{"formula": "transition state of the gas-phase ligand exchange Si(CH3)3(N(CH3)2) + AlH3 → SiH(CH3)3 + AlH2(N(CH3)2)", "case": "S = 0 pathway", "xc": "ωB97X-D3(BJ)", "r_Al–N (forming bond) [Å]": 1.88, "Al–N Mayer bond order (forming bond)": 0.74}
{"formula": "GeS2 with an amorphous structure", "case": "reaction S-S + HF → S-F + H-S of one molecule with one S-S bond, at one 2.05 Å bond picked for a low transition state and as typical, with the attacked S bonded to 1 S and 1 Ge, and the leaving S to 1 S and 1 Ge at an angle of 100° to the bond", "xc": "r²SCAN+rVV10", "remark": "barely checked against measurements; a learned potential made the glass; other bonds change too; probably about 0.2 eV too low, to judge by coupled cluster on molecules; the highest of 2 saddles; a higher saddle may lie on the way", "transition-state energy relative to the gas-phase molecule and pristine glass [eV]": 2.02, "energy barrier relative to the most stable pre-reaction complex at the bond [eV]": 2.41}
{"formula": "ruthenium (Ru)", "sg": "P6_3/mmc", "case": "jump of one solute Cr atom into a neighboring Ru vacancy, jump vector (0.33, 0.67, 0.5) in fractional coordinates, jump length 2.64 Å", "xc": "PBEsol + a wind-force scattering model", "remark": "the same calculation in r2SCAN missed its lab check; rough, as the atom's moment jumps along the path; the functionals differ widely; its sign is often wrong in transition metals", "wind effective charge–resistivity product K for current along the hop direction (negative if the atom is pushed with the electrons) [μΩ·cm]": 135}
{"formula": "gas-phase reaction NbF3 → NbF2 + F", "xc": "PBE0-D3(BJ)", "remark": "not checked against measurements; a ground state's spin is unsure", "ΔHr(T = 298 K) [kJ/mol]": 541.0, "ΔrS(298 K, 1 bar) [J/(mol K)]": 119}
{"formula": "monoclinic (P21/c) ZrO2 with V on 12.5% of the cation sites and compensating vacancies on 3.12% of the cation sites", "case": "stress-free, one quasi-random Zr27V4O64 cell", "xc": "r2SCAN", "⟨ε^S⟩, static relative permittivity": 22.2, "minimum principal value of the static relative permittivity tensor at fixed strain": 18.1, "middle principal static relative permittivity at fixed strain": 23.3, "maximum principal static dielectric constant, strain-clamped": 25.1}
{"formula": "O-terminated TiN(111) (1 ML of O on the sites of the next N layer, with H on one third of the O atoms)", "case": "F atom (in F2N; bonded to N, and to Ti of the surface) of reacted NF3 (split into F2N (on Ti) and F (on Ti)), 1.08 nm⁻² coverage", "xc": "PBEsol ΔSCF on r²SCAN+rVV10 geometries", "remark": "not checked against measurements; an idealized termination; other products may be lower", "BE(F 1s) + Φ(adsorbate-free surface) − BE(F 1s, F bonded to N in NF3 gas) [eV]": -5.56}
{"formula": "step RhO(L)* → Rh(L)* + O* on Rh(111) (L = N,N'-dimethylacetamidinate)", "case": "Me-amd: N,N'-dimethylacetamidinate", "xc": "harmonic transition-state theory on RPBE//rev-vdW-DF2", "log10(kf/s⁻¹) at 200 °C": 11.5, "log10(kf/s⁻¹) at 300 °C": 11.9, "log10(kf/s⁻¹) at 400 °C": 12.1, "log10(k_rev/s⁻¹) at 300 °C, per site at unit coverages": 10.8}
{"formula": "methylated a-SiO2 representing SiOCH, with surface densities of 2.8 nm⁻² for Si-CH3 and 1.4 nm⁻² for OH", "case": "reaction AsH3 → AsH2* + H* (with the H going to the surface's O, opening one of the surface's Si-O bonds), supercell area of 1.45 nm²", "xc": "r²SCAN+rVV10", "remark": "one patch of a glass that a learned potential made; the slab may have a lower form", "Bader charge of the reacting Si atom at the transition state [e]": 3.17, "Bader charge of the reacting O atom at the transition state [e]": -1.56, "Bader charge of the reacting As atom at the transition state [e]": 0.07, "Bader charge of the reacting H atom at the transition state [e]": 0.54}
{"formula": "transition state of the gas-phase silylation Ta((CH3)3CN)(N(CH3)2)3 + Si2H6 → Ta((CH3)3CN)(N(CH3)2)2(SiH3) + SiH3N(CH3)2", "case": "S = 0 pathway", "xc": "ωB97X-D3(BJ)", "unsigned imaginary frequency νi [1/cm]": 215, "r_Ta–Si (extra reactant–reactant bond) [Å]": 2.83, "Mayer bond order for the additional inter-reactant Ta-Si bond": 0.29, "r_Ta–H (extra reactant–reactant bond) [Å]": 2.46, "Mayer bond order for the additional inter-reactant Ta-H bond": 0.18, "sum of Hirshfeld charges on the atoms of the first reactant [e]": 0.15}
{"formula": "dissociation of SnCl3⁻ into SnCl2⁻ and Cl in the gas phase", "xc": "ωB97M-V//ωB97X-D3(BJ)", "remark": "not checked against measurements", "energy of dissociation at 0 K [eV]": 4.34}
{"formula": "splitting of surface-bound CH3NH into surface-bound CH3 and NH on the nitrogen-terminated (10-11) face of the epsilon phase of TaN", "xc": "harmonic transition-state theory on r²SCAN+rVV10//rev-vdW-DF2", "remark": "the same calculation in rev-vdW-DF2 missed its lab check on barriers", "log10(kf/s⁻¹) at 200 °C": -0.6, "log10(kf/s⁻¹) at 300 °C": 1.8, "log10(kf/s⁻¹) at 400 °C": 3.5, "log10(k_rev/s⁻¹) at 300 °C, per site at unit coverages": -9.4}
{"formula": "gaseous WF3Cl3⁺", "case": "doublet, cation of: trichlorotrifluorotungsten", "xc": "ωB97X-D3(BJ)", "spin population (Hirshfeld) of each fluorine atom": 0.00, "min. Hirshfeld spin on one Cl atom": 0.00, "highest Cl Hirshfeld spin population": 0.57}